Calculated properties

Crystal & Symmetry & Method & Re(ε) at 633 nm & ε2 at 633 nm \\
\hline
SrZnSn & P63/mmc & r²SCAN & 3.3 & 30 \\
AuZn3Ga & P21 & r²SCAN & -21 & 32 \\
Ni5AlSb & P4/mmm & r²SCAN & -13 & 21 \\
Y2IrB6 & Pbam & r²SCAN & 10 & 14 \\